pyrochlore Sn$_{2}$Lu$_{2}$O$_{7}$, temperature: 300 / r2SCAN meta-GGA / largest principal value of the r2SCAN BTE lattice thermal conductivity tensor at 300 K: 2.25 W m⁻¹ K⁻¹ / isotope-pure κ$_{ph}$ at T = 300 K, averaged over directions (BTE, r2SCAN): 2.26 W m⁻¹ K⁻¹ / proportion of heat-carrying phonon scattering due to four-phonon interactions in an r2SCAN BTE calculation at 300 K: 16 % / phonon mean-free-path at a normalised accumulated thermal conductivity of 0.5 at 300 K (Peierls–Boltzmann equation, r²SCAN): 16.5 nm
Ni2In-type GaNiMn / r2SCAN meta-GGA / volume per atom: 13.0 Å³ per atom
Mg9NiCu8Sn9 (I-4m2), no spin / r2SCAN meta-GGA / density: 5.83 g cm⁻³ / cohesive energy per atom: 3.18 eV per atom / density of states at the Fermi energy: 0.346 per eV per atom
chalcopyrite AgAlS2 (I-42d) / r2SCAN meta-GGA / electronic contribution to the dielectric constant: 5.26 / lowest optic-mode frequency ω$_{opt}$,min: 37 cm^-1 / maximum phonon frequency ω$_{max}$ at Γ (with NAC): 492 cm^-1 / Ag vibrational wavenumber (in phase with its own images): 84 cm^-1